r2SCAN+U+rVV10 gives As1 Br5 Ca2 Mn2 in P-3m1 a formation energy from the elements of -1.6 eV per atom.